Computed values

Crystal & Space group & System & Functional & Remark & Result \\
\hline
monoclinic Pb₄S₃Te & #9 & P1 order with 42% unlike pairs & rSCAN & doubtful: it includes the strain energy of another functional's geometry & energy relative to the ordered C2/m structure -0.555 meV/atom \\
trigonal MgZnO₂ & #156 & - & PBE+D3(BJ) & - & mean atomic volume 12.1 Å3/atom \\